tetragonal Ge3Si in P-4m2, In_Si center, 1 out of 16 | GGA-PBEsol | unit-cell edge length a: 3.974 Å | lattice parameter c: 5.624 Å | doped-site bond distance d_avg, averaged over the 4 nearest neighbours: 2.561 Å | relative change in mean atomic volume: 0.937 %